Calculated properties

compound; space group; case; functional; remark; CQ(¹⁴N) [MHz]; ∫(ρ↑ − ρ↓) dV over the atom's Voronoi cell [electrons]
AlN; -; (Zn_Al + Hf_Al) complex, charge +1, spin 1/2, about Cs symmetry, nucleus: N with 3 Al at 1.90 Å and 1 Zn at 2.19 Å, with the most spin; r2SCAN on HSE06 geometries; -; 4.76; 0.523
cubic BN; -; Mg_B defect, charge 0, spin 1/2, about C3v symmetry, nucleus: N with 4 B at 1.56 to 1.57 Å, 2.34 Å from the atom with the most spin, mean of 3 alike; r2SCAN on HSE06 geometries; -; 0.39; 0.058
wurtzite GaN; P63mc; Sn on Ga's site next to interstitial H, charge +1, spin 1/2, about Cs symmetry, nucleus: N with 3 Ga at 1.95 to 1.96 Å and 1 Sn at 2.07 Å, 2.07 Å from the atom with the most spin, mean of 2 alike; r2SCAN on HSE06 geometries; this charge is never the stable one; 0.57; 0.099